Calculated properties

+2 charged peroxide defect (self-trapped holes) in amorphous InGaZnO4 with a low density of 4.75 g cm⁻³, on atoms within a few Å of an O site at the top of the valence band, originally bonded to Zn at 2.00 Å, Zn at 2.07 Å, Zn at 2.18 Å, In at 2.20 Å by HISS (remark: a learned potential made the glass; not checked against measurements, and a related check on crystals missed; a single hole may be bound too weakly; one site in one model) → effective electron correlation energy (U) -0.04 eV
α-quartz SiO2 [P3221], Ge_Si, charge -1, spin 1/2, about C1 symmetry by DFT-HSE06 (remark: a lower, rearranged state exists) → spin population summed over all Ge atoms 0.45 electrons, spin population summed over all O atoms 0.53 electrons, spin population summed over all Si atoms 0.02 electrons